Computed values

We ran r2SCAN on bcc neodymium and found that its ε_2 at 3 eV excluding the intraband (Drude) term is 10 and its ε_2 at 5 eV excluding the intraband (Drude) term is 3.6.
When Ba4MgAg [P4/mmm, tetragonal] is calculated with r2SCAN, the ε_2 at 3 eV excluding the intraband (Drude) term is 6.1 and the ε_2 at 5 eV excluding the intraband (Drude) term is 2.4.
We ran r2SCAN on Pt2Mo-type VNi2 and found that its ε_2 at 3 eV excluding the intraband (Drude) term is 21 and its ε_2 at 5 eV excluding the intraband (Drude) term is 8.0.
We ran r2SCAN on IrPtSb4 [P21/c, monoclinic] and found that its ε_2 at 0.5 eV excluding the intraband (Drude) term is 38, its ε_2 at 0.75 eV excluding the intraband (Drude) term is 10, its ε_2 at 1 eV excluding the intraband (Drude) term is 13, its ε_2 at 1.25 eV excluding the intraband (Drude) term is 14, its ε_2 at 1.5 eV excluding the intraband (Drude) term is 12 and its ε_2 at 2 eV excluding the intraband (Drude) term is 22.
We ran r2SCAN+rVV10 on La3BiO [Pm-3m] and found that its ε_2 at 0.5 eV excluding the intraband (Drude) term is 46, its ε_2 at 0.75 eV excluding the intraband (Drude) term is 27, its ε_2 at 1 eV excluding the intraband (Drude) term is 20, its ε_2 at 1.25 eV excluding the intraband (Drude) term is 18, its ε_2 at 1.5 eV excluding the intraband (Drude) term is 10 and its ε_2 at 2 eV excluding the intraband (Drude) term is 6.8.
When Pt5In [C2/m, monoclinic] is calculated with r2SCAN, the ε_2 at 3 eV excluding the intraband (Drude) term is 10 and the ε_2 at 5 eV excluding the intraband (Drude) term is 5.7.
When BaPd6Ge4 [P-6m2, hexagonal] is calculated with r2SCAN, the ε_2 at 0.5 eV excluding the intraband (Drude) term is 64, the ε_2 at 0.75 eV excluding the intraband (Drude) term is 56, the ε_2 at 1 eV excluding the intraband (Drude) term is 47, the ε_2 at 1.25 eV excluding the intraband (Drude) term is 29, the ε_2 at 1.5 eV excluding the intraband (Drude) term is 17 and the ε_2 at 2 eV excluding the intraband (Drude) term is 14.
We ran r2SCAN on Y2In5Sn [Pbam, orthorhombic] and found that its ε_2 at 0.5 eV excluding the intraband (Drude) term is 110, its ε_2 at 0.75 eV excluding the intraband (Drude) term is 42, its ε_2 at 1 eV excluding the intraband (Drude) term is 34, its ε_2 at 1.25 eV excluding the intraband (Drude) term is 30, its ε_2 at 1.5 eV excluding the intraband (Drude) term is 32 and its ε_2 at 2 eV excluding the intraband (Drude) term is 25.
When Ca2AgGe2Si [Fmmm, orthorhombic] is calculated with r2SCAN, the ε_2 at 3 eV excluding the intraband (Drude) term is 14 and the ε_2 at 5 eV excluding the intraband (Drude) term is 7.1.
We ran r2SCAN on HoZn3 [Pnma] and found that its ε_2 at 3 eV excluding the intraband (Drude) term is 15 and its ε_2 at 5 eV excluding the intraband (Drude) term is 7.2.
We ran r2SCAN+rVV10 on ZrTaS4 [P2/m, monoclinic] and found that its ε_2 at 3 eV excluding the intraband (Drude) term is 5.6 and its ε_2 at 5 eV excluding the intraband (Drude) term is 5.2.
When Nb2Ru5Ir [Pbam, orthorhombic] is calculated with r2SCAN, the ε_2 at 3 eV excluding the intraband (Drude) term is 28 and the ε_2 at 5 eV excluding the intraband (Drude) term is 12.
When CoIr [I41/amd] is calculated with r2SCAN, the ε_2 at 3 eV excluding the intraband (Drude) term is 20 and the ε_2 at 5 eV excluding the intraband (Drude) term is 6.7.
We ran r2SCAN on MnPdPt4As [P4/mmm] and found that its ε_2 at 0.5 eV excluding the intraband (Drude) term is 28, its ε_2 at 0.75 eV excluding the intraband (Drude) term is 25, its ε_2 at 1 eV excluding the intraband (Drude) term is 25, its ε_2 at 1.25 eV excluding the intraband (Drude) term is 30, its ε_2 at 1.5 eV excluding the intraband (Drude) term is 38 and its ε_2 at 2 eV excluding the intraband (Drude) term is 30.
When ScZrRuZn [F-43m, cubic] is calculated with r2SCAN, the ε_2 at 0.5 eV excluding the intraband (Drude) term is 41, the ε_2 at 0.75 eV excluding the intraband (Drude) term is 43, the ε_2 at 1 eV excluding the intraband (Drude) term is 27, the ε_2 at 1.25 eV excluding the intraband (Drude) term is 23, the ε_2 at 1.5 eV excluding the intraband (Drude) term is 22 and the ε_2 at 2 eV excluding the intraband (Drude) term is 17.
We ran r2SCAN on MoAl2 [Cmcm, orthorhombic] and found that its ε_2 at 3 eV excluding the intraband (Drude) term is 16 and its ε_2 at 5 eV excluding the intraband (Drude) term is 13.
When La3Ag7Si4 [C2/m, monoclinic] is calculated with r2SCAN, the ε_2 at 3 eV excluding the intraband (Drude) term is 12 and the ε_2 at 5 eV excluding the intraband (Drude) term is 7.4.
We ran r2SCAN on InZrTe [P4/nmm, tetragonal] and found that its ε_2 at 0.5 eV excluding the intraband (Drude) term is 17, its ε_2 at 0.75 eV excluding the intraband (Drude) term is 17, its ε_2 at 1 eV excluding the intraband (Drude) term is 21, its ε_2 at 1.25 eV excluding the intraband (Drude) term is 13, its ε_2 at 1.5 eV excluding the intraband (Drude) term is 12 and its ε_2 at 2 eV excluding the intraband (Drude) term is 10.
When Sc3HfBi4 [Cmmm, orthorhombic] is calculated with r2SCAN+rVV10, the ε_2 at 0.5 eV excluding the intraband (Drude) term is 9.4, the ε_2 at 0.75 eV excluding the intraband (Drude) term is 12, the ε_2 at 1 eV excluding the intraband (Drude) term is 11, the ε_2 at 1.25 eV excluding the intraband (Drude) term is 13, the ε_2 at 1.5 eV excluding the intraband (Drude) term is 14 and the ε_2 at 2 eV excluding the intraband (Drude) term is 17.
We ran r2SCAN on Sc3Zr2Cu3 [Immm, orthorhombic] and found that its ε_2 at 0.5 eV excluding the intraband (Drude) term is 78, its ε_2 at 0.75 eV excluding the intraband (Drude) term is 48, its ε_2 at 1 eV excluding the intraband (Drude) term is 35, its ε_2 at 1.25 eV excluding the intraband (Drude) term is 24, its ε_2 at 1.5 eV excluding the intraband (Drude) term is 21 and its ε_2 at 2 eV excluding the intraband (Drude) term is 17.
We ran r2SCAN on FeIr5Al4 [P4/mmm, tetragonal] and found that its ε_2 at 3 eV excluding the intraband (Drude) term is 16 and its ε_2 at 5 eV excluding the intraband (Drude) term is 8.4.
We ran r2SCAN on Sr2CaPt7Al2 [R-3m, rhombohedral] and found that its ε_2 at 0.5 eV excluding the intraband (Drude) term is 73, its ε_2 at 0.75 eV excluding the intraband (Drude) term is 56, its ε_2 at 1 eV excluding the intraband (Drude) term is 42, its ε_2 at 1.25 eV excluding the intraband (Drude) term is 42, its ε_2 at 1.5 eV excluding the intraband (Drude) term is 27 and its ε_2 at 2 eV excluding the intraband (Drude) term is 17.
We ran r2SCAN on Y2Zn12Al5 [R-3m, rhombohedral] and found that its ε_2 at 3 eV excluding the intraband (Drude) term is 20 and its ε_2 at 5 eV excluding the intraband (Drude) term is 4.5.
We ran r2SCAN on Ca3Mg3In2 [P-62m, hexagonal] and found that its ε_2 at 0.5 eV excluding the intraband (Drude) term is 50, its ε_2 at 0.75 eV excluding the intraband (Drude) term is 48, its ε_2 at 1 eV excluding the intraband (Drude) term is 33, its ε_2 at 1.25 eV excluding the intraband (Drude) term is 39, its ε_2 at 1.5 eV excluding the intraband (Drude) term is 23 and its ε_2 at 2 eV excluding the intraband (Drude) term is 8.5.